First-principles data

Compound  Space group  Case  Method  Result
Ta2Nb2CN3  P3m1  (11-20) slab, 7.5 Å film  PET-OMat-S (machine-learned potential)  surface energy σ 2.70 J/m2
CoCu  P-6m2  (11-20) slab, 6.1 Å film  GGA-PBEsol  surface energy σ 2.30 J/m2
Ga3PAsSb  Imm2  (100) slab, 6.2 Å film  MACE-MPA-0 (machine-learned potential)  surface energy σ 0.53 J/m2
dhcp aluminium  -  neutral monovacancy (site 1 of 2), 36-atom cell, from the pure elements  PET-OMat-S (machine-learned potential)  formation energy 0.50 eV
W2Co2BAs  Pmn21  -  DFT-LDA  DOS within ~0.4 eV of EF 0.667 states/eV per atom
Cr  Im-3m  neutral Cr vacancy, 32-atom cell  GGA-PBEsol  DOS within ~0.4 eV of EF 0.767 states/eV per atom
TiSiO4 (titanium orthosilicate)  P2  neutral Ti vacancy (site 2 of 2), 36-atom cell, from the pure elements  GGA-PBE  formation energy 16.66 eV
Li4NiPdAs4  C2/m  (100) surface, 12.6 Å film  PW91  DOS within ~0.2 eV of EF 0.206 states/eV per atom
Gd4Lu3ScO12  P-1  -  SevenNet-l3i5 (machine-learned potential)  polycrystalline transverse sound velocity 2.859 km/s; elastic-constant Debye temperature TD 398.0 K
InSbSeTe2  R3m  -  r2SCAN+D3(BJ)  formation energy from the elements -0.33 eV per atom
GaSe (gallium monoselenide)  -  sheet  GGA-PBEsol  EA 3.78 eV
TaSnS2Se2  Pm  sheet, 2 layers  GGA-PBEsol  DOS within ~0.2 eV of EF 0.399 states/eV per atom